Computed values

bare silicon (001) surface with a 2×1 reconstruction, band of the antisymmetric stretch of H bonded to Si and Sn (one mode per cell) at the reacting site after the step SnH4(g) → SnH3* + H* (at neighbouring atoms of two dimers in one row (bare Si and bare Ge)), cell area 2.4 nm²; rev-vdW-DF2 (remark: the product may have lower forms); harm. freq. 1341 1/cm